Computed values

reactant complex for gas-phase abstraction from NbBr5 by CH3 to give NbBr4 and CH3Br, spin doublet by r2SCAN-D4//ωB97X-D3(BJ) (remark: not checked against measurements) -> enthalpy relative to the separated reactants at 298 K -18.5 kJ/mol
carbon (No. 227), In_C defect, energetically preferred configuration in each charge state by DD-r2SCAN -> triply degenerate eigenvalue of the elastic dipole tensor (q = -1, EF = Ev, > 0 for dilatation of the crystal) 48.4 eV
silicon, Ni_i defect by r2SCAN with HSE06 band edges (remark: a lower state may be missing; a further charge may be stable) -> only thermodynamically stable charge state 0.00 e
pristine monoclinic HfO2(001), etch step CH3Cl(g) → CH3 (on 1 O) + Cl (on 2 Hf) (CH3Cl breaking its C-Cl bond), A = 1.06 nm² per surface cell by r2SCAN+rVV10 (remark: the surface is metastable, as it has a lower form) -> QTAIM charge of the reacting Hf atom in the transition state 2.67 e, QTAIM charge of the reacting O atom in the transition state -1.23 e, QTAIM charge of the reacting C atom in the transition state 0.09 e, QTAIM charge of the reacting Cl atom in the transition state -0.55 e
OH-terminated amorphous SiO2 (4.1 OH nm⁻²), dimethylbis(methylcyclopentadienyl)hafnium adsorbed on a full inhibitor layer of bis(dimethylamino)dimethylsilane (bound by SiMe2(NMe2)2 + H* → SiC4H12N* + C2H7N; 2.1 per nm²), slab cell with a surface area of 1.45 nm² by transition-state theory on r2SCAN+rVV10 (remark: not checked against measurements; one patch of a glass that a learned potential made; the slab has a lower form; with estimated vibrations) -> Arrhenius parameter Ea of molecular desorption at 250 °C 0.76 eV, log10 of the prefactor of molecular desorption in s⁻¹ at 250 °C 18.4, log10 of the molecular desorption rate constant in s⁻¹ at 150 °C 9.2, log10 of the molecular desorption rate constant in s⁻¹ at 250 °C 11.0, log10 of the molecular desorption rate constant in s⁻¹ at 350 °C 12.2
amorphous ZrO2, reaction Zr-O + H2 → Zr-H + H-O of one molecule with one Zr-O bond, at one 2.02 Å bond picked as typical, with the attacked Zr bonded to 7 O, and the leaving O to 3 Zr at angles of 107° and 145° to the bond by rev-vdW-DF2 on r2SCAN+rVV10 geometries (remark: barely checked against measurements; a learned potential made the glass; other bonds change too; probably about 0.2 eV too low, to judge by coupled cluster on molecules; the search is unsure in glasses with a metal; the attacked bond doesn't fully break) -> transition-state energy relative to the gas-phase molecule and pristine glass 2.30 eV
wurtzite AlN (P63mc), interstitial Al, in its lowest form at each charge by r²SCAN (remark: not checked against measurements) -> (3+/+) transition level above the valence band 3.08 eV, dε(+3/+1)/dP, referenced to the VBM 25 meV/GPa, pressure derivative of the (+3/+1) level depth below the conduction-band minimum 17 meV/GPa
exchange reaction MoCl5(g) + SiH2Cl2(g) → MoHCl4(g) + SiHCl3(g) by ωB97X-D3(BJ) -> entropy of reaction at 298 K and 1 bar 8.7 J/(mol K), ΔZPE of reaction 0.1 kJ/mol
S at the coincidence interface of Rh(111) with Si-terminated 3C-SiC(111), substituting for Rh 1.5 Å from the interface plane, one solute atom per 0.75 nm², matched at 4:3 surface cells, rotated by 30°, SiC strained by 0.7% and 0.7% by r²SCAN (remark: not checked against measurements; an idealized interface, with no sites tried inside the SiC) -> energy of the segregated solute minus that of the solute on a substitutional site in bulk Rh -0.67 eV
underdense amorphous InGaZnO4 of density 5.24 g/cm³, O atom (bonded to 2 Ga and 1 Zn; 2.65 Å from the defect) at interstitial H (charge +1; as a hydroxyl; nearest metals Ga at 2.4 Å, Zn at 2.5 Å, Ga at 2.7 Å, Ga at 3.4 Å and Zn at 3.5 Å) by HSE06 on r2SCAN geometries (remark: such values missed their lab check; a learned potential made the glass) -> C_Q (e²qQ/h) of ¹⁷O 6.03 MHz
CH3CHOH adsorbed on the W(110) surface by optB88-vdW//rev-vdW-DF2 (remark: the same calculation in rev-vdW-DF2 missed its lab check) -> formation energy relative to CH4(g), H2O(g) and H2(g) 0.92 eV
amorphous ZrO2 sandwiched between TiN(001) electrodes, Zr atom (bonded to 6 O at 2.03 to 2.42 Å and 1 N at 2.32 Å; 2.5 Å into the amorphous ZrO2 from the electrode's outer plane) in a stack by LAK ΔSCF on r2SCAN geometries (remark: atoms' shifts narrowly missed their lab check; one small model of the interface; the stack has a lower, rebuilt form; a final state screened by an electron from the metal, up to 1 eV under the poorly screened one; the oxide's binding energies are probably too high) -> Zr 3d BE shift vs. ZrF4(g) (solid from EF, gas from E_vac) -8.98 eV
hydrogenated a-SiCN containing 21 atom % H (Si46N32C26H28 supercell), reaction Si-C + NH3 → Si-NH2 + H-C of one molecule with one Si-C bond, at one 1.91 Å Si–C linkage selected for a low-energy final state, target Si bonded to 2 N and 2 C, leaving C to 1 H and 3 Si, with Si–C–X angles of 84°, 114° and 122° by r2SCAN on r2SCAN+rVV10 geometries (remark: not checked against measurements; the glass is a bond-switching model; this glass's gap and easiest reactions may be those of defects) -> reactant complex energy with respect to the isolated molecule and the empty glass 0.82 eV
w-GaN:Sc with Sc at 8.33% of cation sites, fully relaxed Ga44Sc4N48 supercell, one special quasi-random structure by GGA-PBEsol (remark: not checked against measurements) -> clamped static relative permittivity perpendicular to the c axis 10.41, static dielectric constant along c at fixed strain 11.75
*BH3 + *I → *BH2 + *HI on Mo(110) by rev-vdW-DF2 (remark: not checked against measurements) -> reaction energy at infinite separation of the adsorbed species 2.25 eV
the reaction 4/9 RhAl(s) + AlH(CH3)2(g) → 2/9 Rh2Al5(s) + 1/12 Al4C3(s) + 7/4 CH4(g) by RPBE//rev-vdW-DF2 (remark: this method missed its lab check, putting depositions too far uphill) -> electronic reaction energy ΔEr -1.73 eV, reaction Gibbs energy at 200 °C with all gaseous species at partial pressures of 1 bar -1.73 eV, reaction Gibbs energy at 300 °C with all gaseous species at partial pressures of 1 bar -1.75 eV, reaction Gibbs energy at 400 °C with all gaseous species at partial pressures of 1 bar -1.77 eV
breaking of the silicon-silicon bond in Si(SiH3)F2-SiH3 (a molecular model of silicon) by the HF2⁻ ion in water, 3 extra explicit H2O, [etchant] = 1 M, associative pathway by ωB97M-V/SMD//B3LYP-D4 (remark: this method missed its lab check) -> reactant-complex free energy at 25 °C, referenced to the free reactants 14.7 kJ/mol, free energy of intermediate 1 (adduct) at 25 °C with respect to the separated reactants -2.7 kJ/mol, free energy of the Si–F bond-forming/H-transfer transition state TS2 at 25 °C relative to the reactants at infinite separation 29.3 kJ/mol, ΔG(IM2) relative to isolated reactants (adduct, T = 25 °C) 19.8 kJ/mol, Gibbs energy of the third transition state relative to the separated reactants (Si-Si breaks, 25 °C) 53.5 kJ/mol, relative Gibbs energy of IM3 at 25 °C (bond broken, new group bound to the center, separated reactants = 0) 23.6 kJ/mol
amorphous Si3N4 film surface with NH2 and NH site densities of 4.3 and 4.3 nm⁻², respectively, (cyclopentadienyl)tris(dimethylamido)hafnium adsorbed on a full inhibitor layer of pivalic acid (bound by tBuCOOH + NH2* → C5H9O2* + NH3; 3.4 per nm²), less one molecule per cell,, supercell area 1.16 nm², p_gas = 10 Pa by transition-state theory on r2SCAN+rVV10 (remark: not checked against measurements; one patch of a glass that a learned potential made; the slab has a lower form; with estimated vibrations) -> log10 of the equilibrium fractional coverage of the molecular (non-dissociated) precursor state at 250 °C, ignoring its reactions -8.2
CH3N(CH2)CH2CN(CH3)CH3(a) → CH3N(CH)CH2CN(CH3)CH3(a) + H(a) on the Ni(111) facet by r2SCAN+rVV10//rev-vdW-DF2 (remark: the same calculation in rev-vdW-DF2 missed its lab check) -> activation barrier relative to the adsorbed reactant 0.52 eV
loss of one H atom from adsorbed SiHOH to the surface, forming SiOH* and H*, on Si-terminated Mo3Si(110) by rev-vdW-DF2 (remark: this method missed its lab check; the top lies below the separated reactants or products) -> activation barrier relative to the adsorbed reactant 0.20 eV
[SnF2(H2O)] + F⁻ = [SnF3]⁻ + H2O in water by PBE0-D3(BJ)/SMD//B3LYP-D4 with no outer waters (remark: the same calculation in ωB97M-V/SMD missed its lab check; the method's mean absolute error on like measurements is 8.8 log units) -> log₁₀ K_bind (25 °C) 16.6
the gas-phase dissociation Te(SiH3)⁺ → Te⁺ + SiH3 by ωB97M-V//ωB97X-D3(BJ) (remark: not checked against measurements) -> dissociation energy (T = 0 K) 3.15 eV
Sr-for-Al substitution at the (10-10) 180° domain wall of wurtzite-structure AlN, inversion domain boundary of zigzag IDB* type, charge state -1, wall area per defect 93 Å² by r2SCAN on r2SCAN+rVV10 geometries (remark: not checked against measurements; uncorrected for its images' field, which can attract the wall) -> absolute value of the defect energy difference between the two domains 0.000 eV
molybdenum disilicide (No. 139), C11b, tension ∥ [101], all other σij = 0 by r²SCAN (remark: past the first instability in r2SCAN) -> minimum eigenvalue of the acoustic tensor at 12.5% tensile strain 63.0 GPa
aqueous [Ge(HO2)(OH)4]⁻, trigonal bipyramidal, singlet, ligand bound by 1 O, protonated at O; ligand, in any protonation state: peroxide by ωB97M-V/SMD//B3LYP-D4 with 12 explicit outer waters -> total IAO charge on the outer water molecules -0.29 e
F_i defect in amorphous In-Ga-Zn oxide, cation ratio In:Ga:Zn = 3:1:1, fluoride when the charge is -1, F bridging In, In and Zn at 2.20, 2.23 and 2.25 Å respectively, Fermi level at the CB minimum, μ_F taken from ½F2 by DD-PBE0 (remark: a learned potential made the glass; not checked against measurements; one site in one model) -> energy of formation for charge state -1 -2.94 eV
unsaturated bond on a Si atom bonded to three C atoms, close to the interface of Al2O3 on 4H-SiC(0001), 0.8 Å into the 4H-SiC from interface 1, the Si face, (0001), of 4H-SiC against Al2O3, total charge 0, reaction: Si• + HF → Si-F + H by HISS (remark: one path at one site in one model; not checked against measurements) -> EFS − EIS 0.26 eV
In-Ga-Zn oxide (amorphous, 4:1:1 metal atomic ratio), O atom (bonded to 2 In and 2 Ga at 1.90 to 2.33 Å), defect-free, melt-quenched sample 4 by r²SCAN (remark: such values missed their lab check; a learned potential made the glass) -> C_Q (e²qQ/h) of ¹⁷O -2.36 MHz, electric-field-gradient (EFG) asymmetry η 0.68
zinc-blende silicon carbide, Gd_Si defect by HSE (remark: not checked against measurements) -> 300 K emission peak width (FWHM) for capture of a CBM electron by the 0 charge state 0.52 eV
amorphous ternary oxide containing indium and gallium in a mole ratio of 2 to 1, O atom (bonded to 2 In and 1 Ga at 1.86 to 2.12 Å) (the lower in coupling of 2 such), defect-free, melt-quenched sample 2 by r²SCAN (remark: such values missed their lab check; a learned potential made the glass) -> C_Q (e²qQ/h) of ¹⁷O 3.10 MHz, electric-field-gradient (EFG) asymmetry η 0.58
Se-doped InAs (F-43m, 6.6×10²⁰ cm⁻³, 3.7% of As sites substituted), ordered doping with neutral centers, lattice parameters constrained to undoped r2SCAN+rVV10 values, excluding spin-orbit coupling by LAK on r2SCAN geometries (remark: the same calculation in HSE06 missed its lab check) -> theoretical doping-induced band gap change between the host-like band edges -0.029 eV
CH3CH adsorbed on Co/Si-terminated CoSi(100) by optB88-vdW//rev-vdW-DF2 (remark: the same calculation in rev-vdW-DF2 missed its lab check) -> formation energy w.r.t. CH4(g) + H2(g) 1.32 eV